Calculated properties

PtSnSe in P2_13
functional: r2SCAN+rVV10
mass per unit volume: 10.47 g/cm3
decomposition energy (negative if stable): 8 meV/atom
E_coh: 4.74 eV per atom

LuCuO2 in Pnma
functional: an optimally tuned hybrid (PBE-based, with a spin-orbit correction)
min. direct gap minus Eg (optimally tuned hybrid DFT): 0.02 eV

Ta2GeTe in P-6m2
functional: r2SCAN+rVV10
ΔHf: -0.12 eV per atom

Sc5O6 (10-1) in C2/m
functional: r2SCAN
surface formation energy: 1.12 J m-2

Zr5Sn3B in P6_3/mcm, spin-orbit: if heavy
functional: Ziman's formula (on r2SCAN's electron-phonon coupling, with PBEsol's spin-orbit correction)
temperature coefficient of the phonon-limited resistivity at 300 K (r2SCAN, with any spin-orbit correction): 0.373 % per K

Li3Ti4SbO12 in R3, temperature: 300
functional: Boltzmann equation in the hybrid HSE06
κl,avg (HSE06, T = 300 K): 4.2 W/m·K
phonon thermal conductivity κph in the direction where it is lowest, from the Boltzmann equation with HSE06 at 300 K: 3.90 W/m·K
lattice thermal conductivity anisotropy ratio κ_max/κ_min at 300 K (BTE, HSE06): 1.11
mean relative phonon linewidth at 300 K (BTE, HSE06): 2.80 %
ratio of coherences' conductivity κC to total lattice thermal conductivity at 300 K (Boltzmann equation, HSE06): 19.69 %

N-phase NaNbO3 (01-15)
functional: r2SCAN
surface formation energy: 1.03 J m-2

PdBi2 in I4/mmm
functional: optB86b-vdW
mass per unit volume: 11.76 g/cm3
decomposition energy (negative if stable): 23 meV/atom
total DOS at the Fermi energy: 0.43 per eV per atom
measured: density = 11.87 g/cm³ (β, X-ray density)